Within DFT (LDA), CoCu (R-3m) is found to have a DOS within ~0.2 eV of EF of 1.080 states/eV per atom, an average Fermi velocity of 3.182 10⁵ m/s, a spin polarization near EF of -62.77 % and a max. atomic spin moment ms of 1.456 Bohr magnetons.

Si4TaTi3 (Pmmm) ((001) biaxial strain, ε∥ = +4.5%, ε⊥ = 0) was studied in PET-MAD-S 1.6 (machine-learned potential), where its total energy per atom referenced to zero strain equals 49.67 meV/atom and its mean biaxial stress (tension positive) equals 10.95 GPa.

RuSe2 (Pa-3) was studied in DFT (PBE), where its calculated Eg (direct) equals 0.611 eV.

Within DFT (PBEsol), Hf2O8SiW (P3m1) (at 4 GPa) is found to have a DOS within ~0.4 eV of EF of 0.365 states/eV per atom.

Within PET-OMat-S (machine-learned potential), Al5Nb3 (Pmmm) is found to have a lowest optical phonon frequency at Γ (imaginary shown as negative) of 136.0 cm-1.

Within GW (G₀W₀@PBE), zinc-blende cadmium(II) telluride (F-43m) is found to have a calculated E_gap of 1.52 eV. In experiments on it, the band gap is 1.5 eV (bulk).

ordered Cd0.75Zn0.25S0.25Se0.75 (R3m) was studied in Stillinger-Weber (force field), where its V/N equals 25.7 Å^3/atom.

CdS5SeZn5 (P3m1) (biaxially strained by +1.6% in the (10-10) plane) was studied in Stillinger-Weber (force field), where its V/N equals 21.5 Å^3/atom.